At the DFT-r2SCAN level, PuAgSn (P63/mmc) shows a resistivity–mean free path product along the worst axis of 34.1 ×10⁻¹⁶ Ω m² and a spin polarization of the current of -60 %.

According to r2SCAN+U, Ca2LaMn4AmO12 (Pm) has an Am 6d orbital occupancy per atom of 1.2, a centre of gravity of the occupied Am 6d states with respect to the Fermi energy of -4.41 eV, an Am 5f orbital occupancy per atom of 6.1, a centre of gravity of the occupied Am 5f states with respect to the Fermi energy of -0.96 eV, an O 2p orbital occupancy per atom of 5.0 and a centre of gravity of the occupied O 2p states with respect to the Fermi energy of -3.77 eV.